## substitutional N on the O site plus added F near the a-SiO2/a-InGaZnO4 heterointerface (interface model 2), 6.4 Å into the amorphous InGaZnO4 from interface 1
HSE06 hybrid DFT results
remark: one site in one model; includes a wider rearrangement of the stack; an unsure charge correction; a nearby site is lower; a lower state of another sort isn't counted; not checked against measurements
energy released on binding a free F atom, with the defect in charge state +4 both before and after: 2.41 eV
dissociation energy for release of a free F atom, EF = E_VBM of a-InGaZnO4: 2.41 eV

## V_O–F complex near the a-Al2O3/a-InGaZnO4 interface, 2.0 Å into the amorphous Al2O3 from interface 1
HISS results
remark: one site in one model; a lower structure may be missing; not checked against measurements
dissociation energy for release of a free F atom, EF = E_VBM of a-InGaZnO4: 2.88 eV
energy required to remove the F atom to a free atom, with the Fermi level at midgap of amorphous InGaZnO4: 4.65 eV
binding energy Eb referenced to an isolated F atom, positive for a bound state, for the Fermi level at the conduction band minimum of amorphous InGaZnO4: 6.43 eV